{"compound": "CuPd9Zr2", "space_group": "P4/mmm, #123", "method": "HSE06", "density of states within about 0.4 eV of the Fermi level [states/eV per atom]": 0.415}
{"compound": "In4Al8Fe9", "space_group": "P1, #1", "method": "PBEsol", "volume [Å³ per atom]": 14.3}